Calculated properties

| compound | system | method | remark | thermochemical reaction threshold ΔE(0 K) [eV] |
|---|---|---|---|---|
| dissociative ionization of gaseous RhBr(CO)2 by electron impact to give RhBr(CO) + CO⁺ + 2 e⁻ | - | r2SCAN-D4//ωB97X-D3(BJ) | not checked against measurements | 16.07 |
| ion-pair channel e⁻ + CH2(SiCl3)2(g) → SiCl3CH2⁺(g, rearranged) + SiCl3⁻(g) + e⁻ | parent molecule: bis(trichlorosilyl)methane | B2GP-PLYP-D3(BJ)//ωB97X-D3(BJ) | not checked against measurements | 9.72 |
| BFI⁺ formation from gas-phase BFI2 (e⁻ + BFI2 → BFI⁺ + I + 2e⁻) | - | ωB97M-V//ωB97X-D3(BJ) | not checked against measurements | 10.70 |
| gas-phase dissociative ionization e⁻ + SnCl3(SMe) → SnCl2(SMe) + Cl⁺ + 2 e⁻ | - | B2GP-PLYP-D3(BJ)//ωB97X-D3(BJ) | not checked against measurements | 16.40 |
| reaction TiCl4(PH3)(g) + e⁻ → TiCl3(PH3)⁻(g) + Cl(g) | - | r2SCAN-D4//ωB97X-D3(BJ) | not checked against measurements | 1.82 |
| the gas-phase dissociative electron attachment e⁻ + V(OH)4 → V(OH)3 + OH⁻ | - | r2SCAN-D4//ωB97X-D3(BJ) | not checked against measurements | 2.57 |
| gas-phase dissociative ionization e⁻ + NMe → N + CH3⁺ + 2 e⁻ | - | r2SCAN-D4//ωB97X-D3(BJ) | not checked against measurements | 13.29 |
| the gas-phase dissociative ionization e⁻ + Hf(MeCp) → Hf⁺ + MeCp + 2 e⁻ | - | r2SCAN-D4//ωB97X-D3(BJ) | not checked against measurements; an atom's spin-orbit lowering may be too small | 10.74 |
| dipolar dissociation (DD) channel e⁻ + BCl2(PH3) → Cl⁻ + [BCl(PH3)]⁺ + e⁻ (gas phase) | - | B2GP-PLYP-D3(BJ)//ωB97X-D3(BJ) | not checked against measurements | 7.66 |
| gas-phase dissociative ionization e⁻ + Ti(vinyl)(OMe)3 → Ti(vinyl)(OMe)2⁺ (rearranged) + OCH3 + 2 e⁻ | - | r2SCAN-D4//ωB97X-D3(BJ) | not checked against measurements | 10.43 |
| gas-phase ion-pair formation e⁻ + InMe2(tBu) → InMe(tBu)⁺ + CH3⁻ + e⁻ | - | B2GP-PLYP-D3(BJ)//ωB97X-D3(BJ) | not checked against measurements | 8.22 |
| Cl⁻ production by DEA to gas-phase HfCl(OH)3 with Hf(OH)3 as the neutral fragment | - | r2SCAN-D4//ωB97X-D3(BJ) | not checked against measurements | 1.79 |
| gas-phase dissociative ionization e⁻ + Ta(O)H(OiPr)2 → Ta(O)H(OiPr) + OiPr⁺ (rearranged) + 2 e⁻ | - | B2GP-PLYP-D3(BJ)//ωB97X-D3(BJ) | not checked against measurements | 11.18 |
| H⁺ fragment ion production via e⁻ + MoHF4 → MoF4 + H⁺ + 2e⁻ in the gas phase | - | r2SCAN-D4//ωB97X-D3(BJ) | not checked against measurements | 15.54 |
| gas-phase dissociative electron attachment e⁻ + TeH(SiMe3) → TeH + SiMe3⁻ | - | r2SCAN-D4//ωB97X-D3(BJ) | not checked against measurements | 2.10 |
| gas-phase dissociative electron attachment e⁻ + Zr(NMe2) → Zr + NMe2⁻ | - | B2GP-PLYP-D3(BJ)//ωB97X-D3(BJ) | not checked against measurements; a ground state's spin is unsure; an atom's spin-orbit lowering may be too small | 3.08 |